Computed values

crystal & space group & system & functional & result \\
\hline
CoRhScSi$_2$(100) & I$\bar{4}$m2 & d$_{slab}$ = 3.8 Å & optPBE-vdW & electron work function 4.67 eV \\
bixbyite O$_3$Sc$_2$ & - & H-for-O substitution, 1 of 24 replaced & r2SCAN+D3(BJ)-ATM & substitution energy 6.26 eV \\
Cl$_6$Cs$_2$MnTl(110) & Fm$\bar{3}$m & d$_{slab}$ = 14.9 Å & r²SCAN & surface energy γ 0.18 J m-2 \\
AlGa$_2$N$_2$P(100) & Imm2 & d$_{slab}$ = 5.1 Å & GGA-PBEsol & IP 5.41 eV \\
CuMnTe2 & P-4m2 & - & MS-B86bl & density of states within about 0.4 eV of the Fermi energy 0.461 states/eV per atom; spin polarization near E$_F$ 61.55 %; largest single-site spin moment (m$_{max}$) 4.165 μB \\
Ba$_2$Br$_5$PSr$_2$ & Immm & - & r²SCAN & effective mass of electrons 0.52 m_0 \\
Co$_5$RuTa$_2$ & Cmmm & - & rev-vdW-DF2 & density of states within about 0.4 eV of the Fermi energy 1.110 states/eV per atom \\
Y6GeTe3Se2 & C2/m & (010) surface, 6.2 Å film & GGA-PBEsol & electron work function 2.88 eV \\